Computed values

Formula & Symmetry & Case & Functional & Remark & Result \\
\hline
Hf8O15 & P1 & (001) surface & r2SCAN meta-GGA & may be polar & surface energy 1.59 J/m2 \\
BaNiO2 & Cmcm & - & r²SCAN+rVV10 & - & bulk modulus 103 GPa \\
NdSbTe & P4/nmm & - & r²SCAN+rVV10 & - & volume 29.7 Å³/atom \\
ScAg$_{3}$Hg$_{2}$ intermetallic & P2$_{1}$/m & (10$\bar{1}$)-oriented surface & r2SCAN meta-GGA & - & surface energy 0.95 J/m2 \\
NbMo$_{2}$O$_{8}$F & P2$_{1}$/m & (001)-oriented surface & r²SCAN+rVV10 & - & semilocal ionisation energy 8.96 eV; semilocal electron affinity 6.25 eV \\
Tl2V3O8 & P4bm & - & r²SCAN+U & - & bulk modulus 42 GPa \\
Ba$_{7}$W$_{5}$O$_{21}$ (barium tungsten oxide) & P$\bar{3}$m1 & - & r²SCAN+rVV10 & - & density 8.04 g/cm³; energy above competing phases 22 meV/atom; cohesive energy 6.49 eV/atom; states at Fermi level 0.15 per eV per atom \\
NiMnO2 & R-3m & neutral Ni vacancy & r²SCAN+U & - & change of the net moment by a vacancy 0.00 μB \\
Ca$_{7}$SnTe$_{8}$F$_{48}$ & R3m & - & r²SCAN0 & - & theoretical band gap 5.85 eV \\
Pb2HgCrO6 & P-1 & - & r²SCAN+rVV10 & - & shear modulus 13 GPa; Young's modulus 34 GPa \\
Ba$_{40}$ZrBi$_{15}$O$_{16}$ (barium zirconium bismuth oxide) & I4/mmm & - & r²SCAN+rVV10 & - & volume 34.0 Å³/atom \\
HgCd2SeS2 & Cmc21 & (100) surface & r²SCAN+rVV10 & - & surface energy 0.39 J/m2 \\